crystal, symmetry, system, method, remark, result
CaCsSbCl₆, "P312, trigonal", "+1% biaxial strain in (0001), no Poisson relaxation", LDA, doubtful: it relaxed to a cell whose proportions differ from the given one's by over 8%, "energy relative to the unstrained cell 1.130 meV/atom; mean in-plane stress, positive in tension 0.560 GPa"
MoW₃Nb, "Fmm2, orthorhombic", +3% [010] uniaxial strain, MACE-MPA-0 (machine-learned potential), -, "energy relative to the unstrained cell 13.86 meV/atom; uniaxial stress, positive in tension 8.975 GPa"
ruthenium tetroxide, "C2/c, monoclinic", "-3% biaxial strain in (100), no Poisson relaxation", rev-vdW-DF2, -, "energy relative to the unstrained cell 4.203 meV/atom; mean in-plane stress, positive in tension -1.149 GPa"
Pt₂HfS₂Se₄, "P3m1, trigonal", -2.4% equibiaxial strain in (0001), r²SCAN+D3(BJ), -, "energy relative to the unstrained cell 14.37 meV/atom; mean in-plane stress, positive in tension -4.427 GPa"
Ni₃Pt₄Cr, "I4/mmm, tetragonal", -2.4% [001] uniaxial strain, PET-OMat-S (machine-learned potential), -, "energy relative to the unstrained cell 3.691 meV/atom; uniaxial stress, positive in tension -3.526 GPa"
La₄Mg₄N₄SO₃, "Cm, monoclinic", +4.5% equibiaxial strain in (001), PBEsol, -, "energy relative to the unstrained cell 17.88 meV/atom; mean in-plane stress, positive in tension 3.728 GPa"
Cs₂PoI₆, "Fm3̄m, cubic", "+4.5% biaxial strain in (110), no Poisson relaxation", r2SCAN, -, "energy relative to the unstrained cell 11.72 meV/atom; mean in-plane stress, positive in tension 0.737 GPa"
HfTe5, Cmcm, -1.5% uniaxial strain along [001], r²SCAN+D3(BJ), -, "energy relative to the unstrained cell 1.348 meV/atom; uniaxial stress, positive in tension -0.945 GPa"